r2SCAN+rVV10//rev-vdW-DF2 gives the reaction Ru(Me-amd)2(CO)2* + O* → Ru(CH3NC(CH3)NCH2)(Me-amd)(CO)2* + OH* on Ru(0001) precovered with 7.5 O per nm² (1.59 nm² cell, Me-amd: N,N'-dimethylacetamidinate) (remark: the same calculation in rev-vdW-DF2 missed its lab check on clean surfaces' barriers; the clean surface was searched harder than the layer; the clean surface's cell may differ in width) a difference in gas-referenced transition-state energy between the covered and clean surfaces (covered − clean) of 2.29 eV.
optB88-vdW//rev-vdW-DF2 predicts that the reaction Mo(CH2CHCH2)Cp(CO)2* → MoCp(CO)2* + CH2CHCH2* on Mo(321) precovered with 10.8 NH per nm² (A = 1.67 nm²) (remark: the same calculation in rev-vdW-DF2 missed its lab check on clean surfaces' barriers; the clean surface was searched harder than the layer; only an estimate, as no saddle converged; it binds differently on the clean surface; the clean surface's value is doubtful) has a difference in gas-referenced transition-state energy between the covered and clean surfaces (covered − clean) of 4.97 eV.
RPBE//rev-vdW-DF2 gives the reaction Rh(EtCp)(cod)* → Rh(EtCp)* + cod* on Rh(211) precovered with 1.1 (EtCp) per nm² (1.78 nm² cell, cod: 1,5-cyclooctadiene) (remark: the clean surface was searched harder than the layer; DFT didn't follow the whole path; the clean surface's value is doubtful) a difference in gas-referenced transition-state energy between the covered and clean surfaces (covered − clean) of 0.79 eV.